First-principles data

| Compound | Space group | System | Theory | Result | expt. |
|---|---|---|---|---|---|
| YGaO3 | Pna21 | no spin | HSE06 hybrid DFT | computed least direct gap 4.87 eV; density 5.12 g/cm³ | - |
| Li3LaAs2 | P-3m1 | - | HSE06 hybrid DFT | computed least direct gap 1.39 eV; computed band gap with spin-orbit coupling 0.79 eV | - |
| kotoite-type Mg3(BO3)2 | - | - | HSE06 hybrid DFT | computed least direct gap 7.61 eV; density 3.10 g/cm³; energy above competing phases -12 meV/atom | density 3.1 g/cm³ (kotoite) |
| Li3Al2SbTe2Br2 | I-4m2 | - | HSE06 hybrid DFT | computed least direct gap 2.23 eV | - |
| CaYSiBO6 | Cm | - | HSE06 hybrid DFT | computed least direct gap 6.42 eV | - |
| 4H-GaAs | - | - | HSE06 hybrid DFT | computed least direct gap 1.45 eV | GaAs (sphalerite, F-43m): band gap 1.43 eV (at Γ) |
| Cu3Al4AsS6 | R3 | - | HSE06 hybrid DFT | computed least direct gap 3.21 eV; computed band gap with spin-orbit coupling 3.00 eV | - |
| GeSi | R-3m | - | HSE06 hybrid DFT | computed least direct gap 1.57 eV; computed band gap with spin-orbit coupling 0.94 eV | Si0.5Ge0.5 (alloy, amorphous): optical gap 1.45 eV (film, hydrogenated a-Si,Ge:H, about 50 at.% Ge, glow discharge, Tauc plot) |
| Sr3AlO4F | I4/mcm | - | HSE06 hybrid DFT | computed least direct gap 6.41 eV | - |
| LiAg16Hg6RuSi8O32 | P1 | - | HSE06 hybrid DFT | computed least direct gap 1.60 eV | - |
| LiPb3SiSe4I3 | P63 | - | HSE06 hybrid DFT | computed least direct gap 3.17 eV; density 5.89 g/cm³; energy above competing phases 16 meV/atom | - |
| AgZn2InTe4 | I-42m | - | HSE06+D3 | computed least direct gap 1.66 eV; computed band gap with spin-orbit coupling 1.38 eV; density 6.01 g/cm³; energy above competing phases 8 meV/atom | - |
| Cs2Rb6K6Si4Te3F24 | I-4m2 | - | HSE06 hybrid DFT | computed least direct gap 3.07 eV; computed band gap with spin-orbit coupling 2.83 eV | - |
| AgUVO6 | P21/c | - | HSE06 hybrid DFT | computed least direct gap 3.05 eV | - |
| K(H2S)(SeH) | Cm | - | HSE06 hybrid DFT | computed least direct gap 4.24 eV; computed band gap with spin-orbit coupling 4.14 eV; density 1.90 g/cm³; energy above competing phases 30 meV/atom | - |
| MnTiO4 | P21212 | - | HSE06 hybrid DFT | computed least direct gap 2.92 eV | - |